{"compound": "Mn3In2Cl8", "space_group": "P63/mmc", "method": "r2SCAN+rVV10", "magnetic moment [μB/atom]": 0.00}
{"compound": "orthorhombic Ba3Cu4Si2", "space_group": "Cmmm, orthorhombic", "system": "compare: mixture", "method": "DFT (PBEsol)", "volume in PBEsol [Å³ per atom]": 23.98, "formation energy in PBEsol [eV per atom]": -0.128}